Simulation summary

Crystal	Space group	System	Functional	Remark	Result
RuCrV	P3m1	-	r²SCAN + spin-orbit coupling	-	magneto-crystalline anisotropy energy density K_MCA -0.075 MJ/m³; magnetic anisotropy ΔE -0.0093 meV per magnetic atom
MnFeCo14	Cmmm	-	r²SCAN + spin-orbit coupling	-	magneto-crystalline anisotropy energy density K_MCA 0.27 MJ/m³; magnetic anisotropy ΔE 0.019 meV per magnetic atom; anisotropy field 0.31 T; magnetic hardness parameter 0.27; theoretical (BH)_max 460 kJ/m³
MnCeK2O4	P2/m	-	r²SCAN + spin-orbit coupling	-	magneto-crystalline anisotropy energy density K_MCA 0.038 MJ/m³; magnetic anisotropy ΔE 0.029 meV per magnetic atom
GaCrIr2	I4/mmm	-	r²SCAN + spin-orbit coupling	-	magneto-crystalline anisotropy energy density K_MCA -2.32 MJ/m³; magnetic anisotropy ΔE -0.79 meV per magnetic atom
Ba2YGeS5	Cmc21	electrons	r²SCAN + spin-orbit coupling	The undoped crystal's own electrons and holes change the coefficient by 10 μV/K or more up to 10²¹ per cm³ at 300 K, up to 10²¹ at 600 K and up to 10²¹ at 900 K, and the second set's often at heavier doping and lower temperature too. Those values, of which some even have their sign reversed, hang on the overlap, and on giving electrons and holes the same relaxation time. r2SCAN can close a real gap	Seebeck coefficient α for a doping density of 1e+18/cm³ at room temperature 0 μV/K; Seebeck coefficient α for a doping density of 1e+19/cm³ at room temperature 0 μV/K; Seebeck coefficient α for a doping density of 1e+20/cm³ at room temperature 0 μV/K
TaSr5N4F2	Amm2	-	r2SCAN	-	electron effective mass along the c axis 0.92 m₀; electron effective mass along b 0.99 m₀; electron effective mass along [100] 3.7 m₀
CuIrMg4	I422	-	r2SCAN	-	V_zz(Ir) -22.1 ×10²¹ V/m²; quadrupole asymmetry parameter for iridium 0.00
Sm7Rh3	P63mc	-	r2SCAN	-	degree of spin polarisation at the Fermi energy in per cent (4f moments omitted) 11